Computed values

Crystal, System, Method, Remark, "Decadic logarithm of the reverse reaction rate constant, k in s⁻¹, at 250 °C"
"W (110), bare", "reaction CF3COOH → C2OF3* + O* + H* (in which further bonds part too), A = 1.13 nm², P = 10 Pa", transition-state theory on optB88-vdW//r2SCAN+rVV10, r2SCAN+rVV10 missed its lab check on sticking probabilities; other bonds change too, -18.3